Calculated properties

Compound; Space group; System; Method; Result
CuInAl4O8; F-43m; point defect Cu_In^{0}, 56-atom simulation cell; PBEsol+SOC; "net spin moment of the cell 1.95 μB; largest spin moment on one atom 0.357 μB; largest orbital moment on one atom, in size 0.139 μB"
La2PdAgGe2; P-6m2; point defect v_La^{0}, 24-atom supercell, elemental reference states; PBEsol; defect formation energy 4.50 eV
RhPdAs; -; slab model of the (100) surface, roughly 8 angstroms thick, using the ordered phase's crystallographic axes, outermost rhodium atoms replaced by iridium; r2SCAN; density of states within about 0.2 eV of the Fermi level 0.528 states/eV per atom
YScFe2CGe2(0 1 0) surface; Cm; d_slab = 5.8 Å; PBEsol; work function 4.20 eV